Calculated properties

compound	case	method	remark	O K-edge absorption intensity at the top of peak 1 of 2 (as a cross section) [Mb]	absolute height of the 2nd of 2 peaks in the oxygen K-edge absorption spectrum [Mb]
amorphous In-Ga-O with In:Ga = 1:1	O atom (of a hydroxyl; neighbours Ga at 1.95 Å (which has 5 O), In at 2.16 Å (5 O); H at 0.975 Å; 0.98 Å from the defect) at interstitial H (charge +1; as a hydroxyl; nearest metals Ga at 2.4 Å, Ga at 2.4 Å, In at 2.8 Å, In at 2.9 Å and Ga at 3.0 Å), broadening of 1 eV, energy axis shifted so the ZnO peak matches experiment	LAK with a full core hole on r2SCAN geometries	not checked against measurements; a learned potential made the glass; includes a lasting rearrangement of the glass	1.05	1.19